Computed values

Crystal; Symmetry; Method; Remark; Result
MoWCo3Pt4; Cm; DFT (r2SCAN); doubtful; "G_VRH 116.0 GPa; VRH Young's modulus 302.0 GPa; ω_max(Γ) of the simulation cell 237.9 cm-1; ν_VRH 0.302; polycrystalline longitudinal elastic wave velocity vl 4.982 km/s; transverse wave speed cT in a polycrystalline solid 2.654 km/s"
rhombohedral Sr₂NiCu; R3m, rhombohedral; MACE-MPA-0 (machine-learned potential); -; "G_VRH 12.97 GPa; VRH Young's modulus 33.36 GPa; c11 58.51 GPa; c12 21.23 GPa; c13 11.51 GPa; c33 37.53 GPa"
orthorhombic Y₂Co₂Ga; Cmmm, orthorhombic; DFT (r2SCAN); doubtful; "G_VRH 38.35 GPa; VRH Young's modulus 99.10 GPa; ν_VRH 0.292; polycrystalline longitudinal elastic wave velocity vl 4.574 km/s; transverse wave speed cT in a polycrystalline solid 2.479 km/s; θD from elastic constants 306.2 K"
MgZn3Se2Te2; Cmm2; DFT-PBEsol; -; "G_VRH 21.45 GPa; VRH Young's modulus 56.57 GPa; ν_VRH 0.318; polycrystalline longitudinal elastic wave velocity vl 4.002 km/s; transverse wave speed cT in a polycrystalline solid 2.066 km/s; θD from elastic constants 232.0 K"
monoclinic Sn₃Ge₃Se₃STe₂; Cm, monoclinic; PET-OMat-S (machine-learned potential); -; "G_VRH 16.05 GPa; VRH Young's modulus 40.99 GPa; ω_max(Γ) of the simulation cell 223.6 cm-1; excess enthalpy over a mechanical mixture of Cm Sn₃Ge₃Se₄Te₂ and Cm Sn₃Ge₃S₄Te₂ -1.516 meV atom⁻¹; ν_VRH 0.277; polycrystalline longitudinal elastic wave velocity vl 3.062 km/s"
rhombohedral RbLi₂InCl₆; R-3, rhombohedral; PET-OMAD-S+D3(BJ) (machine-learned potential); -; "G_VRH 9.72 GPa; VRH Young's modulus 24.89 GPa; c11 40.51 GPa; c12 13.20 GPa; c13 9.47 GPa; c33 28.50 GPa"
monoclinic Ca₄IrPt; C2/c, monoclinic; SevenNet-l3i5 (machine-learned potential); -; "G_VRH 15.22 GPa; VRH Young's modulus 40.77 GPa; ν_VRH 0.340; polycrystalline longitudinal elastic wave velocity vl 3.363 km/s; transverse wave speed cT in a polycrystalline solid 1.657 km/s; θD from elastic constants 183.8 K"
monoclinic Ti₂PdPt; C2/m, monoclinic; EAM (force field); -; "G_VRH 34.88 GPa; VRH Young's modulus 97.19 GPa; ω_max(Γ) of the simulation cell 280.1 cm-1; excess enthalpy over a mechanical mixture of Pmma TiPt and Pmma TiPd 15.00 meV atom⁻¹; ν_VRH 0.393; polycrystalline longitudinal elastic wave velocity vl 4.438 km/s"
ZnMoN2; P63/mmc; DFT-PBEsol; -; "G_VRH 114.2 GPa; VRH Young's modulus 301.1 GPa; c11 530.4 GPa; c12 201.2 GPa; c13 137.4 GPa"
monoclinic K₂HfZrO₆; Cm, monoclinic; DFT (r2SCAN); -; "G_VRH 47.26 GPa; VRH Young's modulus 124.1 GPa; excess enthalpy over a mechanical mixture of C2/m KHfO₃ and C2/m KZrO₃ -0.050 meV atom⁻¹; ν_VRH 0.313; polycrystalline longitudinal elastic wave velocity vl 5.805 km/s; transverse wave speed cT in a polycrystalline solid 3.031 km/s"
monoclinic La₂Ir₂Au; P2/m, monoclinic; MACE-MPA-0 (machine-learned potential); -; "G_VRH 26.95 GPa; VRH Young's modulus 73.48 GPa; ν_VRH 0.363; polycrystalline longitudinal elastic wave velocity vl 3.238 km/s; transverse wave speed cT in a polycrystalline solid 1.501 km/s; θD from elastic constants 174.8 K"
triclinic MgBi₂F₁₂; P-1, triclinic; rVV10; -; "G_VRH 16.57 GPa; VRH Young's modulus 40.39 GPa; ν_VRH 0.219"
Pd2Bi2TeSe; P21; PET-MAD-S 1.6 (machine-learned potential); -; "G_VRH 27.36 GPa; VRH Young's modulus 73.19 GPa; ω_max(Γ) of the simulation cell 169.3 cm-1; excess enthalpy over a mechanical mixture of P213 PdBiSe and P213 PdBiTe 9.641 meV atom⁻¹; ν_VRH 0.338; polycrystalline longitudinal elastic wave velocity vl 3.419 km/s"
trigonal FeCo₇Pd₄; P3m1, trigonal; PET-OMat-S (machine-learned potential); -; "G_VRH 63.81 GPa; VRH Young's modulus 170.7 GPa; c11 275.8 GPa; c12 140.4 GPa; c13 110.5 GPa; c33 300.9 GPa"
monoclinic Te₄Bi₃AsCl₄; Cm, monoclinic; PET-MAD-S 1.6+D3(BJ) (machine-learned potential); -; "G_VRH 12.54 GPa; VRH Young's modulus 31.47 GPa; ω_max(Γ) of the simulation cell 224.9 cm-1; excess enthalpy over a mechanical mixture of P63mc TeAsCl and P63mc TeBiCl 1.356 meV atom⁻¹; ν_VRH 0.255"
tetragonal MnFe₂PdNi₂; P4/mmm, tetragonal; SevenNet-0 (machine-learned potential); -; "G_VRH 56.57 GPa; VRH Young's modulus 148.6 GPa; c11 189.0 GPa; c12 44.08 GPa; c13 133.7 GPa; c33 347.9 GPa"